Calculated properties

Within r2SCAN meta-GGA, the (20-1) Pd<sub>7</sub>B<sub>4</sub> surface (C2/c, no. 15) is found to have a workfunction of 4.6 eV.

The (11-20) surface of Hf9W4S (P63/mmc) was studied in r2SCAN meta-GGA, where its workfunction equals 3.3 eV.

the (114) Ru<sub>2</sub>Ca<sub>9</sub>O<sub>9</sub> surface (I4/mmm, no. 139) was studied in r2SCAN meta-GGA, where its workfunction equals 2.1 eV.

the (111) IrZr<sub>2</sub> surface (I4/mcm, no. 140) was studied in r2SCAN meta-GGA, where its workfunction equals 3.8 eV.

Within r2SCAN meta-GGA, the (21-34) PtCa<sub>3</sub>O<sub>6</sub> surface (R-3, no. 148) is found to have a workfunction of 4.9 eV.

the (10-14) SnHf<sub>3</sub>N<sub>2</sub> surface (P6<sub>3</sub>/mmc, no. 194) was studied in r2SCAN meta-GGA, where its workfunction equals 3.8 eV.

the (211) cubic perovskite MoBaO<sub>3</sub> surface (Pm-3m, no. 221) was studied in r2SCAN meta-GGA, where its workfunction equals 3.3 eV.

Within r2SCAN meta-GGA, the (203) Ga<sub>6</sub>PtK surface (P4/nmm, no. 129) is found to have a workfunction of 3.6 eV.

the (101) Al<sub>5</sub>Ge surface (Cmmm, no. 65) was studied in r2SCAN meta-GGA, where its workfunction equals 4.2 eV.

Within r2SCAN meta-GGA, the (107) BiPb<sub>3</sub>Cd<sub>2</sub> surface (I4<sub>1</sub>/amd, no. 141) is found to have a workfunction of 3.9 eV.

Within r2SCAN meta-GGA, the (103) Ti<sub>2</sub>Cr<sub>2</sub>N<sub>5</sub> surface (C2/m, no. 12) is found to have a workfunction of 4.1 eV.

the (110) Ga<sub>9</sub>Ni<sub>6</sub>Co<sub>2</sub>LiAs<sub>2</sub> surface (P2/m, no. 10) (non-spin-polarized) was studied in DFT (PBEsol), where its workfunction equals 4.2 eV.

the (110) AlPdTe<sub>2</sub> surface (I-42d, no. 122) was studied in r2SCAN+rVV10, where its workfunction equals 5.1 eV.

the (101) Zr<sub>2</sub>HfS surface (P4<sub>2</sub>/n, no. 86) was studied in r2SCAN meta-GGA, where its workfunction equals 3.4 eV.

the (010) TaYN<sub>2</sub> surface (Pnma, no. 62) was studied in r2SCAN meta-GGA, where its workfunction equals 3.5 eV.

the (011) IrCoSi<sub>2</sub> surface (P2<sub>1</sub>/m, no. 11) (non-spin-polarized) was studied in r2SCAN meta-GGA, where its workfunction equals 4.8 eV.